We ran one-shot HSE06 on r²SCAN+rVV10 orbitals and geometries on a freestanding HfO2 membrane with (211) faces and 5 cation layers, derived from the antipolar orthorhombic Pbca polymorph (indexed on a 10.0 × 5.2 × 5.0 Å cell, at -1.5% biaxial strain, bare) (remark: not checked against measurements) and found that its surface energy (mean of both faces, relative to the equally strained crystal) is 1.15 J/m², its energy relative to the bulk monoclinic (P21/c) phase without strain is 392.4 meV per cation and its energy of the equally strained crystal that it was cut from relative to the bulk monoclinic (P21/c) phase without strain is 81.1 meV per cation.

When a slab model of the orthorhombic Pca21 ZrO2 (011) surface (free-standing, 8 cation layers) (polar axis c, with 1 H2O taken up on each face and 1 × (H⁺ taken off on the positive face and H⁺ added on the negative face) per 38 Å² cell) is calculated with PBEsol on r²SCAN+rVV10 geometries (remark: not checked against measurements), the surface energy (mean of both faces, relative to the crystal and free H2O at 0 K) is 0.72 J/m², the energy relative to the bulk monoclinic (P21/c) phase and free H2O at 0 K is 265.8 meV per cation and the energy of the crystal that it was cut from relative to the bulk monoclinic (P21/c) phase is 52.3 meV per cation.

We ran r²SCAN on r²SCAN+rVV10 geometries on a slab model of the orthorhombic Pca21 Hf0.5Zr0.5O2 (111) surface (free-standing, 5 cation layers) (polar axis c, Hf and Zr in alternate planes, with 1 × (F⁻ added on the positive face and O replaced by F on the negative face) per 45 Å² cell) (remark: not checked against measurements) and found that its surface energy (mean of both faces, relative to the crystal and free HF and H2O at 0 K) is 0.83 J/m², its energy relative to the bulk monoclinic (P21/c) phase and free HF and H2O at 0 K is 289.5 meV per cation, its energy of the crystal that it was cut from relative to the bulk monoclinic (P21/c) phase is 54.6 meV per cation, its energy change from the bare film (per pair of charges put on the faces, taking up HF and giving off H2O, negative if favorable) is -3.312 eV and its vacuum level at the polarization's positive face minus that at its negative face is 0.50 eV.